An O atom (bonded to 1 In, 1 Ga and 1 Zn; 3.47 Å from the defect) at an O vacancy (charge +2; the missing O was bonded to 2 In and 1 Zn; nearest metals Zn at 2.8 Å, In at 2.9 Å, Zn at 3.2 Å, In at 3.3 Å and Ga at 3.6 Å) in amorphous InGaZnO4 of low density (5.53 g/cm³) was studied in LAK on r2SCAN geometries (remark: such values missed their lab check; a learned potential made the glass), where its ¹⁷O NMR quadrupolar coupling parameter C_Q equals 3.61 MHz.